DFT results

Cs3AgBr4 (Pm-3m, #221); PET-OMAD-S (machine-learned potential); formation energy from the elements -1.33 eV atom⁻¹
Ga5AgS8 (F-43m, #216); optB86b-vdW (remark: doubtful: it includes the strain energy of another functional's geometry); formation energy from the elements -0.65 eV atom⁻¹
Be2SeTe (I-42d, #122); DFT (r2SCAN); formation energy from the elements -0.68 eV atom⁻¹
MgAl2SeS3 (Cm, #8); DFT (PBEsol); formation energy from the elements -1.12 eV atom⁻¹
Ti3HfCN3 (P4/mmm, #123); mBEEF; formation energy from the elements -1.61 eV atom⁻¹
N4IBr3Cl4 (P-1, #2); PET-OMat-S+D3(BJ) (machine-learned potential); formation energy from the elements -0.36 eV atom⁻¹
TaNbVN3 (Amm2, #38); DFT (PBEsol); formation energy from the elements -1.29 eV atom⁻¹
MgCd2SeTe2 (Cm); PET-MAD-S 1.6 (machine-learned potential); formation energy from the elements -0.82 eV atom⁻¹
Zr3TiP2Se4 (Pm); vdW-DF2; formation energy from the elements -1.26 eV atom⁻¹
ZrPd6In (P4/mmm); DFT (r2SCAN); formation energy from the elements -0.71 eV atom⁻¹
YAgGa (P63/mmc, #194); hybrid DFT (HSE06) (remark: doubtful: it includes the strain energy of another functional's geometry); formation energy from the elements -0.54 eV atom⁻¹
YMnPb (P63/mmc, #194); DFT (r2SCAN); formation energy from the elements -0.34 eV atom⁻¹
ScNiGe (P63mc, #186); TPSS (remark: doubtful: it includes the strain energy of another functional's geometry); formation energy from the elements -0.79 eV atom⁻¹
Ti2V2Pt (I4/mmm, #139); DFT (PBEsol); formation energy from the elements -0.45 eV atom⁻¹
W4Si3Ge5 (Imm2); PET-OMAD-S (machine-learned potential); formation energy from the elements -0.17 eV atom⁻¹
Ba2ZrTiS6 (Fm-3m); DFT (r2SCAN); formation energy from the elements -2.03 eV atom⁻¹